Computed values

Compound, Symmetry, System, Theory, Remark, Result
Ni2YMg2, I4/mmm, -, PET-OMat-S (machine-learned potential), -, lowest optical phonon at the zone centre (negative if imaginary) 103.8 cm⁻¹
WLuO4, P2/c, +2.4% biaxial strain parallel to (010), r²SCAN+D3(BJ), -, volume 11.9 Å³/atom
YHSSe, P21/m, -, LDA, -, volume 19.0 Å³/atom
Sc5BN6, P2/m, -, r²SCAN0, -, volume 10.5 Å³/atom
GaRhEu, P4/nmm, -, HSE06, -, lowest optical phonon at the zone centre (negative if imaginary) 71.46 cm⁻¹
TlMgSbCl6, P312, -, PET-OMat-S (machine-learned potential), -, volume 31.8 Å³/atom
ZnCsSb, P-6m2, -, r²SCAN, -, volume 36.5 Å³/atom
PdGeS4, P2/m, under 8 GPa pressure, r²SCAN+rVV10, -, lowest optical phonon at the zone centre (negative if imaginary) 129.8 cm⁻¹
AgCd2InS4, I-42m, "-4.5% biaxial strain in the (001) plane, other dimensions held", r²SCAN, -, theoretical band gap 1.33 eV
Al2Ru, Pnma, -, r²SCAN, -, density of states within about 0.4 eV of the Fermi level 0.361 states/eV per atom; shear modulus (Hill average) 95.18 GPa; Young's modulus (Hill average) 242.6 GPa; energy relative to the I4/mmm structure 76.97 meV/atom; Poisson's ratio (Hill average) 0.274; longitudinal speed of sound in a polycrystal 7.025 km/s
In3Te, R-3m, -, LAK, -, volume 33.6 Å³/atom
Zn2Pb3Se5, R3m, +1% biaxial strain parallel to (0001), rVV10, -, volume 28.9 Å³/atom
Ga2Ir2Gd, I4/mmm, -, HSE06, -, transverse speed of sound in a polycrystal 2.269 km/s; elastic Debye temperature 288.4 K
ordered Pb2Te2Se0.5S0.5, P2/m, -, r²SCAN+rVV10, -, density 7.768 g/cm³; mean distance to the nearest neighbour 3.022 Å; lattice constant a 7.449 Å; lattice constant b 4.339 Å; lattice constant c 9.656 Å; β of the conventional cell 96.59 °
W3Mo, Pm-3n, -, PBEsol+DMFT, -, largest lasting moment of a d shell in the paramagnet 0.047 μB; largest instantaneous moment of a d shell 1.742 μB; mass enhancement of the quasiparticles 1.028
GdCa2O3, P-3m1, -, r²SCAN, not the ground state, magnetic moment 1.20 μB/atom
LaPt2Al2, P4/mmm, on the lattice of LaPt2Zn2, MACE-MPA-0 (machine-learned potential), -, lowest optical phonon at the zone centre (negative if imaginary) 80.40 cm⁻¹
ordered In0.25Al0.5Ga0.25As0.5Sb0.5, Pm, -, HSE06, -, electron effective mass 0.10 m_e
Zn4S2SeTe, P-4m2, -, PBEsol, doubtful, hole mass (harmonic mean over directions) 0.269 m_e
W3Hf2Ta, P4/mmm, -, OFR2, -, density of states within about 0.2 eV of the Fermi level 1.288 states/eV per atom
ordered Sr0.5Ca0.5NbB4, Immm, -, BEEF-vdW, -, volume 10.9 Å³/atom
SrBaTeBr2, P2/m, -, rVV10, doubtful, electron effective mass 0.55 m_e
AlNiRuTi, F-43m, -, PBEsol, -, bulk modulus 203 GPa
CaH4O2Br2, C2/m, -, r²SCAN, -, formation energy -1.53 eV/atom
MgZnSi2P4, I-4, on the lattice of CdZnSi2P4, r²SCAN, -, mean distance to the nearest neighbour 2.308 Å; mean distance from the Mg site to its 4 nearest neighbours 2.504 Å
GaRhRuNb, F-43m, -, r²SCAN, -, density of states within about 0.2 eV of the Fermi level 1.039 states/eV per atom; mean Fermi velocity 2.326 10⁵ m/s
TiLa2PbO6, R-3, -, GW (G₀W₀@PBE), -, theoretical smallest direct gap 3.235 eV
Hf2BiNaO6, Imm2, under uniaxial strain of -1% in the [001] direction, GW (G₀W₀@r²SCAN), -, theoretical smallest direct gap 4.626 eV
MgHf3C, Pm-3m, -, PBEsol, -, lowest optical phonon at the zone centre (negative if imaginary) 129.2 cm⁻¹; electron-phonon coupling constant λ 0.323; electrons' mean free path at 300 K 5.780 nm
TaWGe2Si2, Cmmm, -, LAK, -, density of states within about 0.2 eV of the Fermi level 0.227 states/eV per atom
TaAl, Cmmm, -, r²SCAN, -, "density of states within about 0.2 eV of the Fermi level 0.353 states/eV per atom; mean Fermi velocity 6.100 10⁵ m/s; Drude plasma energy (mean over directions) 5.310 eV; resistivity times mean free path, ρλ (mean over directions) 13.60 10⁻¹⁶ Ω m²"
Zn3PdIr2, Cmmm, -, optB86b-vdW, -, density of states within about 0.2 eV of the Fermi level 0.449 states/eV per atom